Simulation summary

SiH2I/Mo(110); rev-vdW-DF2 (remark: some starts fell apart, so it may be short-lived); minimum adsorbate–surface Si–Mo distance: 2.50 Å; minimum adsorbate–surface H–Mo distance: 1.85 Å; length of the longest Si-H bond within the adsorbed species: 1.74 Å; Si–I bond distance in the adsorbate: 2.47 Å